{"compound": "AuSbSn", "space_group": "R-3m", "method": "PET-OMat-S (machine-learned potential)", "formation energy [eV/atom]": -0.08}
{"compound": "Rb2CaMgSb2", "space_group": "P-4m2", "method": "PBEsol", "lowest optical phonon at the zone centre (negative if imaginary) [cm⁻¹]": 58.02}
{"compound": "Fe4N3", "space_group": "I4/mmm", "system": "AFM, alternating (110) planes", "method": "PBEsol", "net magnetic moment [μB/atom]": 0.26}
{"compound": "ordered CuTlSi0.5Ge0.5Se4", "space_group": "C2", "method": "LDA", "remark": "doubtful: it includes the strain energy of another functional's geometry", "formation energy [eV/atom]": -0.23}
{"compound": "Rb3OsSe4", "space_group": "I4/mmm", "method": "SCAN+rVV10", "remark": "doubtful: it includes the strain energy of another functional's geometry", "formation energy [eV/atom]": -0.56}
{"compound": "NiPdZn10", "space_group": "Imm2", "system": "+1.5% [010] uniaxial strain", "method": "r2SCAN", "lattice constant a [Å]": 8.104, "lattice constant b [Å]": 8.645, "lattice constant c [Å]": 4.642, "density [g/cm³]": 8.363, "mean distance to the nearest neighbour [Å]": 2.619, "shortest distance from Zn to its first shell of neighbours [Å]": 2.609}
{"compound": "Ti2FeIr", "space_group": "P4/mmm", "method": "mBEEF", "calculated band gap [eV]": 0.00}
{"compound": "Zr2NbRh2", "space_group": "Immm", "system": "on the lattice of Zr2NbCo2", "method": "HSE06", "elastic Debye temperature [K]": 321.7}